Task: estimate the DFT-PBEsol result for Ga3B2P3Sb2 (space group R3m) (+0.5% biaxial strain in the (0001) plane).
Answer: average DOS within approximately ±0.2 eV of the Fermi level 0.118 states/eV per atom, E(ε) − E(0) 0.480 meV per atom and mean in-plane stress σ∥ (positive = tensile) 0.743 GPa

Task: estimate the TPSS result for Ag2GeTe3 (space group Imm2) (remark: doubtful: it includes the strain energy of another functional's geometry).
Answer: E_f 0.0 eV/atom

Task: estimate the DFT-PBEsol result for Ag2Zn2AlGaTe6 (space group P1, no. 1) (at 1.5 gigapascals).
Answer: atomic volume 28 Å^3/atom

Q: What does r2SCAN+D3(BJ) give for 3R-NbSe2 (space group R3m, no. 160)?
A: The average DOS within approximately ±0.2 eV of the Fermi level is 0.916 states/eV per atom and the average band velocity magnitude at EF is 2.356 10⁵ m/s.

Q: What does MACE-MPA-0 (machine-learned potential) give for ScCo2ZnGe2 (space group P-3m1, no. 164)?
A: The elastic tensor component C44 is 54.08 GPa, the Poisson's ratio (Hill) is 0.294, the aggregate compressional wave velocity VP is 5.121 km/s, the polycrystalline transverse sound velocity is 2.765 km/s and the Debye characteristic temperature from elastic data is 374.7 K.

Task: estimate the DFT-HSE06 result for HfSe (space group P6_3/mmc, no. 194).
Answer: atomic volume 19 Å^3/atom

Q: What does rVV10 give for 6H-PbI2 (space group P3m1, no. 156)?
A: The lowest zone-center optical phonon frequency (negative if imaginary) is 14.99 cm-1.

Q: What does DFT-r2SCAN give for Mg2TiGeO6 (space group C2/m) (remark: doubtful)?
A: The effective mass of electrons is 1.29 m0.

Q: What does MACE-MPA-0 (machine-learned potential) give for HfNb3Zn4 (space group I4/mmm, no. 139)?
A: The elastic tensor component C44 is 110.2 GPa, the Poisson's ratio (Hill) is 0.322, the aggregate compressional wave velocity VP is 4.954 km/s, the polycrystalline transverse sound velocity is 2.541 km/s and the Debye characteristic temperature from elastic data is 332.9 K.

Task: estimate the HSE12 result for Nb2Pd (space group I4/mcm, no. 140) (lattice fixed to that of Nb2Ni).
Answer: average DOS within approximately ±0.2 eV of the Fermi level 0.770 states/eV per atom

Q: What does DFT-r2SCAN give for VZrCN (space group P4/nmm, no. 129) (lattice fixed to that of VTiCN)?
A: The average DOS within approximately ±0.2 eV of the Fermi level is 0.381 states/eV per atom.

Task: estimate the DFT-HSE06 result for LaNi2PN (space group Cmcm, no. 63).
Answer: atomic volume 14 Å^3/atom